First-principles data

According to r2SCAN+rVV10, a 3-atom Pd cluster on monolayer MoSe2 (lowest flat-lying form) has a smallest Pd-Pd separation within the cluster of 2.85 Å, a distance to the nearest surface Se atom of 2.38 Å, a Q_Bader of the cluster of 0.09 e, a net Hirshfeld spin moment of the cluster of 0.0 Bohr magnetons and an adhesion energy from a single-point free-cluster reference at the supported geometry (positive if bound) of 4.65 eV.